We ran PET-MAD, anharmonic (SCPH), on a structure that the potential relaxed and DFT didn't on ScAl [Pm-3m, cubic] (temperature: 300) and found that its MLIP-based SCPH lowest static phonon frequency of the superlattice at 300 K is 55 cm^-1, its static ω of the softest cell-doubling phonon (T = 300 K, SCPH, ML potential) is 58 cm^-1, its anharmonicity score σ^A with quantum zero-point fluctuations at 300 K from SCPH using an MLIP is 0.18, its vibrational free energy at 300 K from SCPH with a machine-learned potential is -0.9 meV atom⁻¹, its lowest temperature of dynamical stability from SCPH with an MLIP is 0.0 K and its MLIP-based SCPH anharmonicity σ at T = 300 K excluding zero-point fluctuations is 0.18.
We ran PET-OMAD, anharmonic (SCPH), on a structure that the potential relaxed and DFT didn't on Na4CdOF4 [P4/mmm] (temperature: 300) and found that its MLIP-based SCPH lowest static phonon frequency of the superlattice at 300 K is 37 cm^-1, its static ω of the softest cell-doubling phonon (T = 300 K, SCPH, ML potential) is 82 cm^-1, its static frequency of the lowest Γ-point optical phonon, if polar, at 300 K from SCPH with a machine-learned potential is 37 cm^-1, its anharmonicity score σ^A with quantum zero-point fluctuations at 300 K from SCPH using an MLIP is 0.33, its vibrational free energy at 300 K from SCPH with a machine-learned potential is 2.6 meV atom⁻¹ and its lowest temperature of dynamical stability from SCPH with an MLIP is 0.0 K.